BaFe2Se4 (I4/m) | r2SCAN (remark: not the ground state; doubtful) | average volume per atom 23.3 Å³ per atom
Zn3S2Te (Imm2) | PBEsol | polycrystalline shear wave velocity 2.487 km s⁻¹ | Debye temperature from elastic wave velocities 296.1 K
L12 Ni3Ge (Pm-3m), (311) surface, 6.4 Å film | r2SCAN | surface energy per unit area 2.23 J/m^2
Sr2Au3Al6 (P31m), substitutional La impurity at the Sr site (LaSr), site fraction 1/6 | r²SCAN-L (remark: doubtful: it includes the strain energy of another functional's geometry) | ΔE_sub -0.59 eV
MoRu2Ni(100) surface (Imm2), film thickness 8.1 Å | HISS+SOC (remark: doubtful: it includes the strain energy of another functional's geometry) | surface energy per unit area 2.86 J/m^2
Mn6Co5Pt(001) surface (Immm), film thickness 18.2 Å | PBEsol | magnetic moment 2.08 μ_B/atom
BaY2NiO5 (Immm), (100) surface, 5.6 Å film | r2SCAN (remark: not the ground state; doubtful: two programs disagree under PBEsol) | largest local magnetic moment (spin contribution) 1.635 μ_B
Ru2Al3(101) surface (I4/mmm), film thickness 12.0 Å | BLYP | electron work function 3.40 eV